Within PBEsol, HfTa2N (No. 129) is found to have an elastic constant C33 of 360.8 GPa, an elastic constant C44 of 85.99 GPa, a VRH Poisson's ratio of 0.340, a longitudinal acoustic velocity (polycrystalline average) of 4.657 km s⁻¹, a transverse elastic wave velocity in the polycrystal of 2.294 km s⁻¹ and a Debye temperature from elastic constants of 312.2 K.